Compound & System & Method & Ti–N distance to the leaving group [Å] & Modulus of the imaginary frequency ω_i [cm^-1] & Incipient Ti–O bond length [Å] & ∠(forming bond, bond to LG) [deg] \\
\hline
the third transition state in the aqueous cleavage of the Ti-N bond of Ti(NH2)3-NHTi(NH2)3 (a cluster model of a nitrogen-rich nitride of Ti) by H2O2 (keeping its O-O bond) & 3 further explicit waters, etchant at 1 mol/L, a path on which the metal first binds the new group; at this point: Ti-O forms & B3LYP-D4/C-PCM & 2.126 & 148 & 2.543 & 85 \\